crystal; symmetry; theory; mean longitudinal polar phonon [meV]
La2O2(O2); Amm2; r2SCAN; 58